Simulation summary

LuTaO<sub>4</sub> (I4<sub>1</sub>/a); DFT-PBEsol (remark: doubtful: two programs disagree under PBEsol); mean electron mass 1.95 m_e
rocksalt CaO; RPA@r²SCAN; energy of formation -3.23 eV/atom; vs measured: formation enthalpy = -634.9 kJ/mol (cubic, 298 K)
33R-SiC (R3m), +3% biaxial strain in the (0001) plane, other dimensions held; PET-OMat-S (machine-learned potential); energy relative to the unstrained cell 31.48 meV/atom; mean in-plane stress, positive in tension 14.93 GPa
Ga<sub>2</sub>Al<sub>3</sub>PSb<sub>4</sub> (R3m), shear strain of +4.5% between the [0001] and [11-20] directions; DFT-r2SCAN (remark: without LO-TO splitting); top optical phonon 419 cm-1
CaI<sub>2</sub> (R-3m); r²SCAN+D3(BJ) (remark: doubtful: two programs disagree under rev-vdW-DF2); mean lattice thermal conductivity at 300 K 2.336 W/(m K); lattice thermal conductivity across the c axis at 300 K 3.163 W/(m K); lattice thermal conductivity along the c axis at 300 K 0.683 W/(m K); mean lattice thermal conductivity at 300 K with a single isotope of each element 2.344 W/(m K)
WAs<sub>2</sub> (P-6m2); DFT (LDA); volume 18.4 Å³/atom
Au3AgZn4 (R-3m); BLYP; density of states within about 0.2 eV of the Fermi level 0.241 states/eV per atom
WMoPt2Al4 (Pmmm); DFT-r2SCAN; volume 14.9 Å³/atom